DFT results

formula; method; remark; reaction energy (each species adsorbed separately) [eV]
reaction PtO(MeCp)* → PtO* + (MeCp)* on Pt(111); rev-vdW-DF2; "this method puts whole depositions too far uphill; an adsorbate's ring lies on the surface, and has nearly left its metal"; -0.24